{"formula": "(1 0 0)-oriented CuSbTe surface", "sg": "Pnma", "case": "film thickness 12.8 Å", "xc": "HSEsol", "remark": "doubtful: it includes the strain energy of another functional's geometry", "surface energy [J m-2]": 0.34}